Calculated properties

r²SCAN+rVV10 with HSE06 band edges run on Nb3B4(001) on an AlN(10-10) substrate (remark: this method failed a lab check: a barrier's change between two metals on one substrate) finished: Φ_Bn = 2.14 eV, Φ_Bp = 3.50 eV
r²SCAN+rVV10 with HSE06 band edges run on Rh(111) coating on Ga2O3(0001) (corundum type) finished: Φ_Bn = 1.87 eV
r²SCAN+rVV10 with HSE06 band edges run on WTe2(001) on a BeSe(111)B substrate, coincidence cell 4 (remark: this method failed a lab check: a barrier's change between two metals on one substrate) finished: Φ_Bn = 2.69 eV, Φ_Bp = 0.643 eV
r²SCAN+rVV10 with HSE06 band edges run on P63/mmc Ta4AlC3(0001) on P-4m2 AlGaAs2(112) [zincblende (110)] (remark: this method failed a lab check: a barrier's change between two metals on one substrate) finished: Φ_Bn = 0.493 eV, Φ_Bp = 1.26 eV
r²SCAN+rVV10 with HSE06 band edges run on TiTe2(0001) on a LaNbO4(110) substrate (remark: this method failed a lab check: a barrier's change between two metals on one substrate) finished: Φ_Bn = 4.09 eV, Φ_Bp = 1.17 eV
r²SCAN+rVV10 with HSE06 band edges run on Lu(0001) on a Rb2O(111) substrate (remark: this method failed a lab check: a barrier's change between two metals on one substrate) finished: Φ_Bn = 2.02 eV, Φ_Bp = 0.722 eV
r²SCAN+rVV10 with HSE06 band edges run on Nb5Se4(100) on a BaF2(110) substrate (remark: this method failed a lab check: a barrier's change between two metals on one substrate) finished: Φ_Bn = 4.54 eV, Φ_Bp = 4.29 eV
r²SCAN+rVV10 with HSE06 band edges run on Rh(111)/phosphorene monolayer (remark: the sheet didn't stay whole; this method failed a lab check: a barrier's change between two contacts, against spectra) finished: Φ_Bn = 0.534 eV, Φ_Bp = 0.983 eV
r²SCAN+rVV10 with HSE06 band edges run on monolayer Sb2Te3 on AuAl2(111) (remark: this method failed a lab check: a barrier's change between two contacts, against spectra) finished: Φ_Bn = -0.396 eV, Φ_Bp = 1.13 eV
r²SCAN+rVV10 with HSE06 band edges run on CuAl(11-2) on a tetragonal ZrO2(100) substrate (remark: this method failed a lab check: a barrier's change between two metals on one substrate) finished: Φ_Bn = 1.08 eV, Φ_Bp = 4.61 eV
r²SCAN+rVV10 with HSE06 band edges run on Ru2Si(001) on a HfGeTe4(010) substrate (remark: this method failed a lab check: a barrier's change between two metals on one substrate) finished: Φ_Bn = 0.215 eV, Φ_Bp = 0.436 eV
r²SCAN with HSE06 band edges run on Mo contact on Ga2AsP(001) (remark: this method failed a lab check: a barrier's change between two contacts on one III–V crystal; this method failed a lab check: a barrier's change between two nitrides or other such compounds on Si or Ge) finished: Φ_Bn = 0.979 eV, Φ_Bp = 0.829 eV
r²SCAN+rVV10 with HSE06 band edges run on TaO2(100) on a rhombohedral Ga2O3(0001) substrate (remark: this method failed a lab check: a barrier's change between two metals on one substrate) finished: Φ_Bn = 0.279 eV, Φ_Bp = 4.36 eV
r²SCAN+rVV10 with HSE06 band edges run on Cu(111) on a LiNbO3(11-20) substrate (remark: this method failed a lab check: a barrier's change between two metals on one substrate) finished: Φ_Bn = 0.897 eV, Φ_Bp = 4.14 eV
r²SCAN+rVV10 with HSE06 band edges run on Ti2GaC(10-10) on a c-BN(110) substrate (remark: this method failed a lab check: a barrier's change between two metals on one substrate) finished: Φ_Bn = 2.41 eV, Φ_Bp = 3.39 eV
r²SCAN+rVV10 with HSE06 band edges run on TiSi2(111) [Fddd] on a KMgF3(100) substrate (remark: this method failed a lab check: a barrier's change between two metals on one substrate) finished: Φ_Bn = 4.31 eV, Φ_Bp = 5.49 eV
r²SCAN with hybrid band edges run on a-La0.7Al0.3O1.5/4H-SiC (remark: a learned potential made the glass; this method failed a lab check: barrier for electrons) finished: conduction band offset (La0.7Al0.3O1.5 minus 4H-SiC) = 0.411 eV
r²SCAN+rVV10 with HSE06 band edges run on In(001) on a cubic GeTe(100) substrate (remark: this method failed a lab check: a barrier's change between two metals on one substrate) finished: Φ_Bn = 0.283 eV, Φ_Bp = -0.00160 eV
r²SCAN+rVV10 with HSE06 band edges run on Ir(100) on a Zn2SnO4(001) [spinel (100)] substrate (remark: this method failed a lab check: a barrier's change between two metals on one substrate) finished: Φ_Bn = 0.577 eV, Φ_Bp = 2.24 eV
r²SCAN+rVV10 with HSE06 band edges run on In(101) coating on fluorite-structured CaF2(110) finished: Φ_Bn = 3.72 eV
r²SCAN+rVV10 with HSE06 band edges run on AgMg(110) coating on ZrO2(001) (baddeleyite type) finished: Φ_Bn = 0.867 eV
r²SCAN+rVV10 with HSE06 band edges run on Fe3Al(100) on a BiS2(10-1) substrate (remark: this method failed a lab check: a barrier's change between two metals on one substrate) finished: Φ_Bn = 0.624 eV, Φ_Bp = 0.802 eV
r²SCAN+rVV10 with HSE06 band edges run on Ag(111) coating on SrO-terminated cubic perovskite-structured SrTiO3(001) finished: Φ_Bn = 1.46 eV
r²SCAN+rVV10 with HSE06 band edges run on Ta2C(0001) on a trigonal La2O3(0001) substrate (remark: this method failed a lab check: a barrier's change between two metals on one substrate) finished: Φ_Bn = 0.734 eV, Φ_Bp = 4.54 eV